First-principles data

compound; system; theory; remark; result
hydrogenated amorphous silicon carbon nitride (SiCN:H) with 39 at.% H (model composition Si36N22C28H54); reaction Si-H + H2S → Si-SH + H2 of one molecule with one Si-H bond, at one 1.5 Å bond picked for a low product, with the attacked Si bonded to 1 H, 1 N and 2 C, and the leaving H to 1 Si, in the product; r²SCAN+rVV10; the glass is a bond-switching model; "QTAIM charge of the attacked Si center 2.82 e; QTAIM charge of the molecule's S atom -0.72 e"
organosilicate glass (SiCOH) with two methyl groups to three Si (modelled as Si27C18O45H54); reaction Si-CH3 + NH3 → Si-NH2 + CH4 of one molecule with one Si-CH3 bond, at one 1.83 Å bond picked for a low product, with the attacked Si bonded to 3 O and 1 C, and the leaving C to 3 H and 1 Si at angles of 110°, 111° and 113° to the bond, at the transition state; r²SCAN+rVV10; the glass is a bond-switching model; "QTAIM charge of the attacked Si center 3.18 e; AIM charge on the departing carbon atom -0.55 e; QTAIM charge of the molecule's N atom -1.52 e; Bader charge on the transferred H atom 0.44 e"